Simulation summary

With r²SCAN, we obtain for skutterudite LaRu₄Sb₁₂ a 5d orbital population per La atom (occupied states) of 2.0, an occupied La 5d band centre relative to EF of -2.81 eV, a 4f orbital population per La atom (occupied states) of 0.3, an occupied La 4f band centre relative to EF of -1.01 eV, a 4d orbital population per Ru atom (occupied states) of 7.6 and an occupied Ru 4d band centre relative to EF of -1.86 eV.